Simulation summary

According to ωB97M-V/SMD//B3LYP-D4, the third transition state in the aqueous cleavage of the Hf-N bond of HfF3-NHHf(OH)3 (a cluster model of the oxidised surface of a nitride of Hf) by HF2⁻ (3 further explicit waters, etchant at 1 mol/L, a path on which the metal first binds the new group; at this point: Hf-N breaks) has a Wiberg bond index (WBI) for the Hf-N bond to the departing group of 0.08, a net atomic charge of the hafnium centre from intrinsic atomic orbitals of 1.87 e and an IAO atomic charge on the departing N atom of -0.97 e. At the ωB97M-V/SMD//B3LYP-D4 level, the second intermediate in the aqueous cleavage of the Hf-N bond of HfF3-NHHf(OH)3 (a cluster model of the oxidised surface of a nitride of Hf) by H2O2 (keeping its O-O bond) (3 further explicit waters, etchant at 1 mol/L, a path on which the metal first binds the new group; at this point: with the bond whole and a new group other than water on the metal) shows a Wiberg bond index (WBI) for the Hf-N bond to the departing group of 0.45, a net atomic charge of the hafnium centre from intrinsic atomic orbitals of 1.79 e and an IAO atomic charge on the departing N atom of -1.00 e. At the ωB97M-V/SMD//B3LYP-D4 level, intermediate, Hf-N cleavage in HfF₃-NH₂ by HCl (aq), oxidized Hf-nitride surface cluster model (3 further explicit waters, etchant at 1 mol/L, its parts already together, a path on which the metal first binds the new group; at this point: with the bond whole and a new group other than water on the metal) shows a Wiberg bond index (WBI) for the Hf-N bond to the departing group of 0.36, a net atomic charge of the hafnium centre from intrinsic atomic orbitals of 1.74 e and an IAO atomic charge on the departing N atom of -0.80 e. According to ωB97M-V/SMD//B3LYP-D4, the second intermediate in the aqueous cleavage of the Hf-N bond of Hf(NH2)3-NHHf(NH2)3 (a cluster model of a nitrogen-rich nitride of Hf) by HF2⁻ (3 further explicit waters, etchant at 1 mol/L, a path on which the metal first binds the new group; at this point: with the bond whole and a new group other than water on the metal) has a Wiberg bond index (WBI) for the Hf-N bond to the departing group of 0.56.